Calculated properties

monoclinic Ga2O3 (β phase, C2/m) with a substitutional As density of 6.3×10²⁰/cm³ (1.67% of the Ga lattice sites), neutral dopants in a periodic supercell, site with 6 O neighbours, lattice fixed at the undoped host's r2SCAN values, site symmetry m by r²SCAN (remark: not checked against measurements; another form is close in energy, and other methods may prefer it) → lattice strain along a if the cell were freed 0.293 %, lattice strain along b if the cell were freed 0.157 %, lattice strain normal to a and b if the cell were freed 0.106 %, linear lattice strain per dopant density 2.92 Å³, calculated change in the band gap from the dopants' lattice strain alone -0.043 eV